{"compound": "a-SiO₂ surface at a coverage of 4.1 Si-CH₃ nm⁻²", "system": "etch step (*O)3Si(CH3) + HCl(g) → (*O)3SiCl + CH4(g) (HCl replacing CH3), reacting Si initially has nearest neighbors O at 1.61, 1.64 and 1.66 Å and C at 1.84 Å and loses its bond to the one at 1.84 Å, 1.45 nm² cell", "method": "r²SCAN+rVV10", "remark": "not checked against measurements; may include the release of crowding strain; one patch of a glass that a learned potential made; one site of one small amorphous model", "E_rxn (non-interacting products minus non-interacting reactants) [eV]": -1.02, "reaction energy before product desorption (relative to isolated reactants) [eV]": -1.22, "desorption energy of the gas-phase product [eV]": 0.20}
{"compound": "the aqueous reaction CH3COOH + Al(OH)2(NHAl(OH)2(H2O))(H2O) → Al(OH)2(OC(O)(CH3))(H2O) + Al(OH)2(NH2)(H2O)", "system": "undissociated molecules at 1 mol/L in pure water, no explicit solvent", "method": "r²SCAN-D4/SMD//B3LYP-D4", "remark": "checked against only a few measurements", "Gibbs free energy change for the reaction at 25 °C [kJ mol⁻¹]": -44.0}
{"compound": "oxygen vacancy (V_O) close to the interface between amorphous ZrO₂ and amorphous Al₂O₃", "system": "at a depth of 0.6 Å in amorphous ZrO₂ from interface 2, with 1 Al and 3 Zr nearest neighbors", "method": "HSE06", "remark": "one site in one model; a metastable level; a nearby site is lower; a lower state of another sort isn't counted; a lower structure may be missing; this method missed its lab check; includes rebonding", "vertical transition level relative to the a-ZrO₂ valence band maximum, q = +2 → +1 [eV]": 4.91, "Franck-Condon relaxation energy in charge state +1 after the vertical transition from +2 [eV]": 1.36, "vertical transition level relative to the a-ZrO₂ valence band maximum, q = +1 → +2 [eV]": 1.90, "Franck-Condon relaxation energy in charge state +2 after the vertical transition from +1 [eV]": 1.65, "total mass-weighted displacement, +2/+1 [amu^½ Å]": 11.9}
{"compound": "Al solute at the Σ9(221)[11̄0] STGB in bcc Mo", "system": "areal solute density 1/0.89 nm⁻²", "method": "r²SCAN", "remark": "not checked against measurements", "surface segregation energy from a substitutional site in bulk Mo, solute at its most stable site on either fracture surface (negative if bound) [eV]": -1.00}